Sc2SeSF2 (space group Pmm2), 3 + 3 superlattice by r2SCAN meta-GGA → direction-averaged hole mass m$_{h}$ (harmonic mean) 0.525 mₑ
Rb2Cu2SSe (space group Amm2) by DFT (PBEsol) (remark: doubtful) → direction-averaged hole mass m$_{h}$ (harmonic mean) 0.578 mₑ
tetragonal BaO$_{2}$ by OFR2 → direction-averaged hole mass m$_{h}$ (harmonic mean) 2.776 mₑ
CsSrSb (space group P4/nmm) by mBJ → direction-averaged hole mass m$_{h}$ (harmonic mean) 1.379 mₑ
ordered Sr$_{0.5}$Ca$_{0.5}$GeO$_{3}$ (space group P4/mmm), periodic 1/1 multilayer by AM05 (remark: doubtful) → direction-averaged hole mass m$_{h}$ (harmonic mean) 0.902 mₑ
BaSrGaNbO6 (space group R-3m), 2 + 2 superlattice by DFT (PBEsol) (remark: doubtful) → direction-averaged hole mass m$_{h}$ (harmonic mean) 1.224 mₑ
Mg3Cd3S2Te4 (space group Cm) by r2SCAN meta-GGA → direction-averaged hole mass m$_{h}$ (harmonic mean) 0.374 mₑ
Ba2HFI2 (space group P21/m), 2 + 2 superlattice by DFT-LDA → direction-averaged hole mass m$_{h}$ (harmonic mean) 1.213 mₑ
Ba$_{2}$Mg$_{2}$BiSbH$_{2}$ (space group P4mm), periodic 1/1 multilayer by GLLB-SC → direction-averaged hole mass m$_{h}$ (harmonic mean) 0.442 mₑ
Cu$_{2}$CdGeS$_{4}$ (space group I$\bar{4}$2m) by HLE17 → direction-averaged hole mass m$_{h}$ (harmonic mean) 0.613 mₑ
Li$_{3}$AgH$_{4}$Se$_{2}$S$_{2}$ (space group P2), periodic 2/2 multilayer by HSE06 hybrid DFT (remark: doubtful) → direction-averaged hole mass m$_{h}$ (harmonic mean) 0.858 mₑ
KInS$_{2}$ (space group C2) by r2SCAN meta-GGA → direction-averaged hole mass m$_{h}$ (harmonic mean) 0.938 mₑ